Simulation summary

According to r2SCAN+rVV10//rev-vdW-DF2, NH adsorbed on Ru(10-15) (remark: the same calculation in rev-vdW-DF2 missed its lab check) has a formation energy relative to NH3(g) and H2(g) of -0.70 eV.
At the r2SCAN+rVV10//rev-vdW-DF2 level, H* on Mo(110) with 8.0 pre-adsorbed H* per nm² (slab area 1.12 × 10⁻¹⁴ cm² per cell) (remark: the same calculation in rev-vdW-DF2 missed its lab check on clean surfaces) shows an E_form (ref. H2(g)) of -0.75 eV and a change in adsorbate binding energy from the clean surface (positive = weakened, negative = strengthened) of 0.06 eV.
At the HISS level, amorphous InGaZnO4 with one O atom replaced by N (at an O site originally bonded to Ga at 1.92 Å, Zn at 2.00 Å, Ga at 2.11 Å, In at 2.25 Å, Fermi level at the conduction band minimum, against ½N2 and ½O2) (remark: a learned potential made the glass; not checked against measurements, and a related check on crystals missed; a single hole may be bound too weakly; one site in one model) shows an E_f (q = 0) of 4.94 eV.
According to r2SCAN+rVV10//rev-vdW-DF2, HCO adsorbed on Rh(111) precovered with 3.0 CH2CHCH2 per nm² (1.01 nm² cell) (remark: the same calculation in rev-vdW-DF2 missed its lab check on clean surfaces; the slab's lower magnetic state isn't used) has a ΔEf (vs. CH4(g), H2O(g), H2(g)) of 1.20 eV.